Computed values

stack of α-In2Se3 (fourfold side up), α-In2Se3 (fourfold side down) and α-In2Se3 (fourfold side down) (bottom to top) in AcBbA BcCaB CaAbC stacking, stacking notation starts at the bottom, capitals mark anions by rev-vdW-DF2 (remark: not checked against measurements; rough, as the gap is nearly or fully closed) => E_VBM − E_vac (top side) -6.479 eV, E_CBM w.r.t. the vacuum above the top surface -6.561 eV
polycrystalline face-centred cubic Ag wire with a 1-nm nonconductive liner, trench twice as deep as wide, 295 K, diffuse walls, grain length a third of the conductor's width by PBEsol + a Boltzmann-Landauer line model (remark: not checked against measurements; some of the line model's inputs missed their lab checks; the grain boundaries' resistance may not be converged; the grain boundaries' resistance may depend on the cell) => line resistance per unit length at 12 nm trench width 570 Ω/μm
a free-standing (-101) film of 8 cation layers cut from monoclinic (P21/c) ZrO2, in-plane lattice relaxed, with areas as cut, bare by r²SCAN+rVV10 (remark: not checked against measurements) => d_1,2 (cation layers numbered from the surface, mean of both surfaces) 1.723 Å, d_2,3 (cation layers numbered from the surface, mean of both surfaces) 1.875 Å, d_3,4 (cation layers numbered from the surface, mean of both surfaces) 2.000 Å, d_4,5 (cation layers numbered from the surface, mean of both surfaces) 1.904 Å
a 4-layer stack of WS2 in AbA BcB AbA BcB stacking, sites lettered from the bottom, anions in capitals, doped by two symmetric gates, carriers at 300 K, atoms held fixed by rev-vdW-DF2 (remark: not checked against measurements) => carrier density in layer 3 from the bottom normalized to the total of 1×10¹³ holes/cm² 0.35, carrier density in layer 4 from the bottom normalized to the total of 1×10¹³ holes/cm² 0.12, carrier density in layer 1 from the bottom normalized to the total of 0.3×10¹³ holes/cm² 0.11, carrier density in layer 2 from the bottom normalized to the total of 0.3×10¹³ holes/cm² 0.43, carrier density in layer 3 from the bottom normalized to the total of 0.3×10¹³ holes/cm² 0.36, carrier density in layer 4 from the bottom normalized to the total of 0.3×10¹³ holes/cm² 0.10
hexagonal GaN, Re-for-Ga substitution, μ_tot(q = +2) = 2 μB, μ_tot(q = +1) = 1 μB by HSE06 (remark: such values missed their lab check) => full width at half maximum of the emission band at 0 K for electron capture at charge +2 0.35 eV, emission bandwidth at 0 K for hole capture by a center of charge +1 0.38 eV
hydroxylated α-Al2O3(0001), with 15.3 bridging OH per nm², band of the O-H stretch of hydrogen-bonded OH bonded to two Al and Hf (2 modes per cell) at the reacting site after the step O-H* + Hf(MeCp)2Me(OMe) → O-Hf(MeCp)2(OMe)* + CH4, 1.4 nm² cell by rev-vdW-DF2 (remark: such values missed their lab check in r2SCAN+rVV10; the product may have lower forms) => ω_harm (intensity-weighted mean) 3277 cm-1
reaction TaH3(Cp)* → TaH3* + (Cp)* on Si-terminated TaSi2(10-12) by RPBE//rev-vdW-DF2 (remark: the surface itself rearranges; a much lower path may exist; DFT didn't follow the whole path) => activation energy from the adsorbed reactant 2.68 eV
OH-terminated a-MoO3 (4.1 OH/nm²) as a model for molybdenum native oxide, reaction O-[C3H9Si]* + HfCl4 → O-HfCl3* + [C3H9Si]Cl at a full inhibitor layer of (dimethylamino)trimethylsilane (bound by SiMe3(NMe2) + H* → SiC3H9* + C2H7N; 2.7 per nm²), 1.46 nm² surface unit cell, gas-phase pressure of 10 Pa by transition-state theory on optB88-vdW//r²SCAN+rVV10 (remark: not checked against measurements; an unconfirmed saddle; one patch of a glass that a learned potential made; with estimated vibrations) => log10 of the site-normalized net reaction rate in s⁻¹ at 150 °C, with competing channels neglected -6.4, log10 of the site-normalized net reaction rate in s⁻¹ at 250 °C, with competing channels neglected -5.3, log10 of the site-normalized net reaction rate in s⁻¹ at 350 °C, with competing channels neglected -4.6
methylated amorphous SiO2 (a model of SiOCH), with 2.8 Si-CH3 and 1.4 OH per nm², reaction Ru(tmm)(CO)3 → Ru(tmm)(CO)2* + CO (Ru(tmm)(CO)3 = tricarbonyl(trimethylenemethane)ruthenium) at a full inhibitor layer of butyltrihydroxysilane (bound by Si(nBu)(OH)3 → SiC4H11O3* + H*; 2.8 per nm²), 1.45 nm² cell by optB88-vdW//r²SCAN+rVV10 (remark: not checked against measurements; a surface atom is drawn up, over an unknown barrier; one patch of a glass that a learned potential made; the slab may have a lower form) => reaction energy to the adsorbed products, relative to the separated reactants 1.04 eV, energy of the separated products relative to the separated reactants 1.05 eV
α-PbO2-type (TiO2)_16 cell with 1 Ti → Hf, at zero stress by PBEsol (remark: the same calculation in r2SCAN+rVV10 missed its lab check; these methods wrongly put other TiO2 phases below rutile; the α-PbO2-type cell's phonons weren't tested) => energy difference ΔE relative to the rutile structure -29.3 meV per formula unit
rutile TiO2 with 1 Be for Ti and 1 O vacancy in 12 formula units, lowest arrangement found, stress-free, space group P1, the ideal rutile cell's axes a ≤ b by PBEsol on r²SCAN+rVV10 geometries (remark: not checked against measurements) => a-axis Born effective charge averaged over the O atoms -2.82 e, average Born effective charge of O along the b axis -2.77 e, average Born effective charge of O along the c axis -3.40 e
NiAl (110), bare, reaction [C6H6N]* + HfCl4 → Cl* + [C6H6N]HfCl3 at a full inhibitor layer of aniline (bound by aniline → C6H6N* + ½ H2; 4.3 per nm²), less one molecule per cell,, surface cell area 0.92 nm² by r²SCAN+rVV10 (remark: not checked against measurements; from a constrained structure, not a true saddle) => TS energy relative to separated reactants -0.15 eV, E_a from the adsorbed state 0.49 eV
the gas-phase dissociative ionization e⁻ + SnO(OH) → Sn(OH)⁺ + O + 2 e⁻ by PBE0-D3(BJ)//ωB97X-D3(BJ) (remark: not checked against measurements) => minimum energy thermochemically required for the reaction at 0 K 10.25 eV
Hf0.5Zr0.5O2 (polar orthorhombic Pca2₁) doped with Cd on 6.25% of the cation sublattice and charge-balanced by vacancies on 3.12% of O sites, zero external stress, one special quasi-random Hf15Zr15Cd2O62 cell, domain-wall-free switching with interchange of the spacer and polar layers by HSE06 on r²SCAN+rVV10 geometries => calculated band gap E_g (at the transition state) 4.88 eV
single gas-phase pair of neutral Ni and Bi atoms, most stable electronic state found, E = 0 for the dissociated atoms by scalar-relativistic PBE0 (remark: not checked against measurements; lacks spin-orbit coupling, which matters here) => interatomic potential at 1 Å 196.4 eV, interatomic potential at 1.1 Å 123.4 eV, interatomic potential at 1.2 Å 77.78 eV, interatomic potential at 1.3 Å 49.12 eV, interatomic potential at 1.4 Å 30.95 eV, interatomic potential at 1.5 Å 19.36 eV
gaseous WOCl4(NHMe2)⁻, doublet, anion of: tetrachloro(dimethylamine)oxotungsten by ωB97X-D3(BJ) => d(W–O) 1.677 Å, smallest tungsten–chlorine internuclear separation (central atom to ligand) 2.374 Å, longest W–Cl distance from the central atom to a ligand 2.398 Å, d(W–N) 2.510 Å, smallest angle between two W–Cl bonds at the same W atom 88 deg, θ_max(Cl–W–Cl) 161 deg
HF on AlN(0001) carrying F at a 3:4 ratio to the top Al atoms, molecular adsorption, coverage 1.00 nm⁻² by r²SCAN+rVV10 (remark: partly dissociated, with a bond stretched by over 18%; the slab has an unscreened polarization field; a bond of the surface opens) => closest bonding distance of adsorbate F to surface Al 1.77 Å, closest bonding distance of adsorbate H to surface F 1.14 Å, smallest H-acceptor separation among surface-donated F-H···F hydrogen bonds 1.16 Å, largest Δd(F-H) on adsorption 0.243 Å
gas-phase reaction InEt2 → InEt + Et by a collision-limit estimate on r²SCAN-D4//PBE0-D3(BJ) (remark: not checked against measurements) => log10 of the upper-bound first-order rate constant (s⁻¹) in the high-pressure limit at 200 °C 8.7, log10 of the upper-bound first-order rate constant (s⁻¹) in the high-pressure limit at 300 °C 10.5, log10 of the upper-bound first-order rate constant (s⁻¹) in the high-pressure limit at 400 °C 11.7
Er-substituted AlN in the layered hexagonal phase, kept flat, with Er at 4.17% cation-site occupancy, fully relaxed, single Al46Er2N48 SQS by r²SCAN+rVV10 => V per cation 19.95 Å^3, lattice constant ratio (c/a) 1.262
NiSi (MnP-type), (110) twin boundary, S on Ni site, substitutional at a Ni site 2.7 Å from the GB plane, one solute per 0.68 nm² by r²SCAN (remark: not checked against measurements) => energy change on moving the solute from a substitutional site in bulk NiSi to the segregation site -0.28 eV
CF2CO(ads) → CF2(ads) + CO(ads) on Ir(211) by rev-vdW-DF2 (remark: not checked against measurements) => ΔE_rxn (species adsorbed separately) -1.67 eV
ordered Ge0.25Si0.75 (space group P-4m2), Cr-for-Ge substitution, alloy with ordered site occupancies by r²SCAN with HSE06 band edges (remark: less sure for a partly filled d or f shell; a charge may not be stable; this method missed its lab check) => (-1/0) CTL above the VBM 0.85 eV, (-1/0) CTL below the CBM 0.08 eV
B1 TiC (001)–FCC Ir (111) contact, from bottom to top, interface supercell of 11:16 surface cells, strain no more than 1%, close-packed rows 4° off those of the crystal before by PBEsol with spin–orbit coupling + Landauer transport (remark: the same calculation in r2SCAN missed its lab check on sharp joins of pure metals; an idealized interface) => RA product 3.36 fΩ m², avg. electron reflectance as seen from the bottom TiC side 38.6 %, mean electron reflectivity seen from the upper Ir 89.5 %, area-normalized Landauer conductance 0.1905 ×10¹⁵ S/m²
Si (space group Fd-3m), 30-degree Shockley partial, Burgers vector 1/6⟨112⟩, line along ⟨110⟩, glide plane (111), core structure: glide set, with its core atoms paired along the line, dipole array with cores 18 Å apart by r²SCAN (remark: not checked against measurements) => smallest Si-Si bond distance in the core region 2.31 Å, max. Si-Si bond length (dislocation core) 2.46 Å
HCHO(ad) → HCO(ad) + H(ad) on β-Mo2N(001) (Mo/N-terminated) by rev-vdW-DF2 (remark: this method missed its lab check) => activation energy from the adsorbed reactant 0.40 eV, E_TS relative to the gas-phase reactant -1.92 eV
reaction Ta(N(CH3)2)5(NH2)* → Ta(N(CH3)2)5(NH)* + H* on N-terminated ε-TaN(10-11) by optB88-vdW//rev-vdW-DF2 (remark: this method puts whole depositions too far uphill) => ΔE_rxn (species adsorbed separately) -1.34 eV
4H-SiC, P interstitial by r²SCAN with HSE06 band edges (remark: a lower state may be missing; a further charge may be stable) => highest stable defect charge state 3 e, lowest charge state that is stable -1 e
elementary step CHCHC* + * → CHCC* + H* on Al3Ti(110) with Al termination by r²SCAN+rVV10//rev-vdW-DF2 (remark: not checked against measurements) => ΔE_rxn (species adsorbed separately) 0.28 eV
amorphous ternary oxide containing indium and gallium in a mole ratio of 1 to 5, Ga atom (bonded to 6 O; 3.71 Å from the defect) at an O vacancy (charge +2; the missing O was bonded to 2 In and 2 Ga; nearest metals Ga at 2.0 Å, In at 2.4 Å, In at 3.0 Å, Ga at 3.1 Å and In at 3.3 Å) by HSE06 on r²SCAN geometries (remark: such values missed their lab check; a learned potential made the glass; includes a lasting rearrangement of the glass) => gallium-71 quadrupolar coupling C_Q -12.8 MHz
W(110) bearing 0.9 terrace Cl per nm², etch step *WCl + *Cl → WCl2(g) (the W is an adatom, and takes Cl from the terrace), 1.13 nm² supercell by rev-vdW-DF2//r²SCAN+rVV10 (remark: not checked against measurements; a higher saddle may lie on the way) => activation energy 0.67 eV, transition-state energy relative to the adsorbed products 0.76 eV
CF/a-HfO2 with 6.7 surface OH groups per nm², molecular adsorption, coverage 0.84 nm⁻² by ωB97M-V//r²SCAN+rVV10 (remark: not checked against measurements; one small patch, and a learned potential made the glass; at best metastable, as a reacted form is lower in r2SCAN+rVV10; a bond of the surface opens) => adsorption energy E_ads (negative = exothermic) -2.23 eV
Si(001) surface covered with Si4O5N2, Si dangling bond (backed by three Si, a centre of the Pb family) near the interface, z = 0.9 Å into Si, with z = 0 at interface 1 by HSE06 (remark: one site in one model; one charge is only metastable; this method failed its lab check) => ε(+1/0) − E_VBM, Si -0.16 eV